DFT results

Task: estimate the r²SCAN with a full core hole result for an O atom (neighbours In at 2.07 Å (which has 6 O), In at 2.24 Å (6 O), In at 2.25 Å (6 O), In at 2.28 Å (6 O)) in amorphous In2O3 (defect-free, quenched sample 4, 1 eV broadening, energy scale calibrated to ZnO's measured peak) (remark: such values missed their lab check; a learned potential made the glass).
Answer: onset of the O K-edge absorption (where the cross-section reaches 0.25 Mb) 531.28 eV, centroid of the O K-edge absorption (over 528 to 548 eV) 538.23 eV, peak energy of the O K-edge absorption (1st of 3 peaks) 533.5 eV, peak energy of the O K-edge absorption (2nd of 3 peaks) 537.7 eV and peak energy of the O K-edge absorption (3rd of 3 peaks) 545.0 eV

Q: What does r²SCAN with half a core hole give for an O atom (neighbours Ga at 1.89 Å (which has 4 O), Zn at 1.97 Å (3 O), Zn at 2.09 Å (5 O), In at 2.16 Å (5 O); 2.58 Å from the defect) at an O vacancy (charge +2; the missing O was bonded to 2 In and 2 Zn; nearest metals In at 2.2 Å, In at 2.3 Å, Zn at 2.4 Å, Zn at 2.8 Å and Zn at 3.0 Å) in amorphous multicomponent oxide with In, Ga and Zn cations in a mole ratio of 3:1:1 (1 eV broadening, energy scale calibrated to ZnO's measured peak) (remark: such values missed their lab check; a learned potential made the glass)?
A: The onset of the O K-edge absorption (where the cross-section reaches 0.25 Mb) is 532.57 eV, the centroid of the O K-edge absorption (over 528 to 548 eV) is 538.81 eV, the peak energy of the O K-edge absorption (1st of 2 peaks) is 535.1 eV and the peak energy of the O K-edge absorption (2nd of 2 peaks) is 538.2 eV.

Q: What does r²SCAN with a full core hole give for an O atom (neighbours Ga at 1.85 Å (which has 4 O), Ga at 1.88 Å (4 O), Ga at 1.93 Å (4 O)) in amorphous InGaZnO4 of low density (5.53 g/cm³) (defect-free, quenched sample 3, 1 eV broadening, energy scale calibrated to ZnO's measured peak) (remark: such values missed their lab check; a learned potential made the glass)?
A: The onset of the O K-edge absorption (where the cross-section reaches 0.25 Mb) is 532.60 eV, the centroid of the O K-edge absorption (over 528 to 548 eV) is 538.91 eV, the peak energy of the O K-edge absorption (1st of 2 peaks) is 534.0 eV and the peak energy of the O K-edge absorption (2nd of 2 peaks) is 539.2 eV.

Q: What does r²SCAN with a full core hole give for the mean spectrum of 8 random O atoms in amorphous multicomponent oxide with In, Ga and Zn cations in a mole ratio of 4:2:3 (defect-free, quenched sample 3, 1 eV broadening, energy scale calibrated to ZnO's measured peak) (remark: such values missed their lab check; a learned potential made the glass)?
A: The onset of the O K-edge absorption (where the cross-section reaches 0.25 Mb) is 532.05 eV, the centroid of the O K-edge absorption (over 528 to 548 eV) is 538.51 eV and the peak energy of the O K-edge absorption (the only peak) is 534.5 eV.